Simulation summary

compound  system  method  remark  result
β-Si<sub>3</sub>N<sub>4</sub>(0001) functionalized with NH<sub>2</sub> at 6.0/nm² and NH at 6.0/nm²  loss peak (mostly the bend of NH bonded to two Si) in the infrared difference spectrum (after less before, reacting groups only, field normal to the surface, 20 cm-1 line width) of the step N-H* + SiH2I2 → N-SiH2I* + HI, 1.5 nm² surface cell  r²SCAN+rVV10  not checked against measurements; the product may have lower forms  loss of infrared intensity per cell, expressed as that of a single line of equal height 10 km/mol
a free-standing (010) film of 7 cation layers cut from monoclinic (P21/c) HfO2  bare  r²SCAN+rVV10  not checked against measurements; the k-mesh can miss a band edge  electron affinity (EA) based on the bulk conduction band edge, averaged over the top and bottom surfaces 3.71 eV
acetylacetone (enol) adsorbed on α-cristobalite SiO2(101) with 2.4 OSiMe3 and 2.4 OH per nm²  intact molecule, surface coverage 0.61 nm^-2  CCSD(T)-corrected RPA+rSE//r²SCAN+rVV10  not checked against measurements; distant slab atoms move, so it may depend on the cell's size; one of several forms of this termination; at best metastable, as a reacted form is lower in r2SCAN+rVV10  adsorption energy (negative if bound) -0.70 eV
elementary step SiHBr* + * → SiBr* + H* on tetragonal WSi<sub>2</sub>(112) with Si termination  -  RPBE//rev-vdW-DF2  not checked against measurements; the surface itself rearranges  energy of reaction with all species adsorbed separately -0.25 eV
interstitial H in amorphous In-Ga-Zn oxide (In:Ga:Zn = 2:1:3)  mean over O sites bonded to 1 In + 1 Ga + 1 Zn  r2SCAN  a learned potential made the glass; not checked against measurements  energy relative to the average O site, charge +1 -0.05 eV
borosilicate glass with four B for every 15 Si, containing one interstitial Al atom  defect charge +1, ensemble average over cells  RPA on r²SCAN's orbitals  not checked against measurements; the glass is a bond-switching model; from 1 of 2 cells  r2SCAN-referenced change in the barrier to diffuse 10 Å away from the lowest site 0.10 eV
4H-silicon carbide  Ni in an interstitial position, 4H polytype, charge +1, spin 1/2, about Cs symmetry, nucleus: Si with 4 C at 1.85 to 1.89 Å, 3.79 Å from the atom with the most spin, mean of 2 alike  r²SCAN on HSE06 geometries  the isotropic part lacks core polarization  isotropic part of the ²⁹Si hyperfine tensor -7.44 MHz; silicon-29 dipolar hyperfine coupling constant (A∥ − A<sub>iso</sub>)/2 -3.01 MHz
pristine Ru(0001) slab  band of the Ru-B stretch of B bonded to two Cl and three Ru (mixed with the skeletal bend at B bonded to two Cl and three Ru; one mode per cell) at the reacting site after the step BCl3 → BCl2* + Cl*, 1.0 nm² surface cell  rev-vdW-DF2  the product may have lower forms  avg. bond length (stretching bonds) 2.198 Å
amorphous sp²-bonded BN  one He atom, at one cell's lowest site, centred 2.9 Å from the nearest atom of the undisturbed glass, closest contact He to B 2.90 Å  PBE0-D3(BJ) on r²SCAN+rVV10 geometries  not checked against measurements; the glass is a bond-switching model  incorporation energy E<sub>inc</sub> (free-gas reference, negative means bound) -0.03 eV
bare α-Al2O3(0001)  surface Al atom (bonded to 3 O, and to I of the adsorbate; 0.6 Å above the adsorbate-free surface's top heavy atom; one of 2 alike) beside reacted SiH2I2 (split into SiH (on O), H (on Al) and 2 × I (on Al)), coverage 0.73 per nm²  PBEsol ΔSCF on r²SCAN+rVV10 geometries  its lab check passed, but had no case like this; other products may be lower  Al 2p3/2 BE shift from the substrate signal -0.36 eV
a single Zr adatom on bare Si(100), with buckled dimers (p(2×2))  -  HSE06+D3(BJ)//r²SCAN+rVV10  the same calculation in r2SCAN+rVV10 missed its lab check on metal adatoms; D3's coefficients switch near this geometry  adatom adsorption energy, E<sub>ads</sub> = E(slab+atom) − E(slab) − E(atom) -6.341 eV
Ir(111) surface with a 1/4 ML (2×2) oxygen overlayer in fcc hollow sites  intact adsorbed dicobalt hexacarbonyl tert-butylacetylene, adsorbed at an areal density of 0.98/nm²  r²SCAN on r²SCAN+rVV10 geometries  at best metastable, as a reacted form is lower  post-adsorption work function φ 4.77 eV